{"formula": "wurtzite AlN", "sg": "P6₃mc, no. 186", "case": "Zr-C pair (Zr_Al–C_N), charge +1, spin 1/2, about C3v symmetry, nucleus: Zr with 3 N at 2.04 Å and 1 C at 2.10 Å, part of the defect, 2.1 Å from the atom with the most spin", "xc": "r2SCAN on HSE06 geometries", "remark": "the isotropic part is numerically unsure by about 3 MHz; the isotropic part lacks core polarization; in a test radical the isotropic part was over 25% off the all-electron value", "a_iso(⁹¹Zr) [MHz]": -300}
{"formula": "reaction Al(CH3)2(Cp)* → Al(CH3)(Cp)* + CH3* on Al-terminated Ni2Al3(10-11)", "xc": "rev-vdW-DF2", "remark": "this method missed its lab check; an adsorbate's ring lies on the surface, and has nearly left its metal", "forward activation barrier from the adsorbed reactant [eV]": 0.52}
{"formula": "diamond(100)-(2×1), with one H on each dimer atom, after adsorbing 15.8 O per nm²", "case": "A = 1.01 nm² per surface cell", "xc": "HSE06//r2SCAN+rVV10", "remark": "r2SCAN+rVV10 missed its lab check on level shifts", "vacuum level offset between the modified and unmodified surfaces (modified minus unmodified), referenced to the bulk-like region of the slab [eV]": 2.33}
{"formula": "α-quartz SiO₂", "case": "Zr-Ge pair (Zr_Si–Ge_Si), charge -1, spin 1/2, about C1 symmetry, nucleus: Ge with 4 O at 1.80 to 1.95 Å, part of the defect and with the most spin", "xc": "DD-PBE0 on HSE06 geometries", "remark": "a lower, rearranged state exists; the isotropic part lacks core polarization", "⁷³Ge isotropic HF parameter a [MHz]": -809, "uniaxial part (A∥ − A_iso)/2 of the Ge-73 hyperfine tensor [MHz]": -18.0}